Computed values

Calculations on the neutral point defect V_Pt in AuPtRh₂Mg₄ in R3̄m (32-atom supercell) with PBEsol yield a DOS within ~0.4 eV of E_F of 0.286 states/eV per atom. Calculations on the point defect Ta_Zr in Pd₅ZrAs in P4/mmm (site fraction 1/4) with PBEsol yield a DOS within ~0.4 eV of E_F of 0.436 states/eV per atom. Calculations on the point defect Hg_Al in AlZnTi₃ in C2/c (site fraction 1/6) with BEEF-vdW yield a DOS within ~0.4 eV of E_F of 0.986 states/eV per atom. Calculations on AlGa₄Pt₃La₂ in P4̄m2 with r2SCAN+SOC yield a DOS within ~0.4 eV of E_F of 0.529 states/eV per atom. Calculations on the neutral point defect V_Y in YLaPS in R3m (52-atom supercell) with r2SCAN yield a DOS within ~0.4 eV of E_F of 0.300 states/eV per atom. With HSE12, we obtain for Mn substituting for Nb in CrTa2NbC4 in R3m (1 in 4) a DOS within ~0.4 eV of E_F of 0.208 states/eV per atom, a spin polarization near E_F of 12.46 %, a total spin moment m_s of the cell of 14.34 Bohr magnetons and a maximum atom-resolved spin moment of 3.880 Bohr magnetons. With r2SCAN+rVV10+SOC, we obtain for Y4SiGeTe2 in P2/m a DOS within ~0.4 eV of E_F of 0.161 states/eV per atom. With PBEsol, we obtain for the neutral point defect V_Ca (next to 3 Ca, 1 La and 12 Ni) in Ni₈LaCa₃ in R3m (36-atom supercell) a DOS within ~0.4 eV of E_F of 0.805 states/eV per atom. Calculations on the neutral point defect V_Sr (9-fold site) in PdSr₃Ba in I4mm (25-atom supercell) with HSE06 yield a DOS within ~0.4 eV of E_F of 0.692 states/eV per atom. With HSE12s, we obtain for a neutral Pd vacancy (next to 2 Fe and 10 Pd) in FePd7 in Fm-3m (32-atom cell) a DOS within ~0.4 eV of E_F of 0.468 states/eV per atom, a spin polarization near E_F of -67.44 %, a total spin moment m_s of the cell of 24.41 Bohr magnetons and a maximum atom-resolved spin moment of 4.057 Bohr magnetons. With MS-B86bl, we obtain for the point defect La_Sr (13-fold site) in ordered Ba₀.₅Sr₁.₅Zn in P4mm (site fraction 1/12) a DOS within ~0.4 eV of E_F of 0.895 states/eV per atom. Calculations on the neutral point defect Bᵢ in SnGa₃Zn₄La₂ in P4̄m2 (30-atom supercell) with r2SCAN+SOC yield a DOS within ~0.4 eV of E_F of 0.325 states/eV per atom.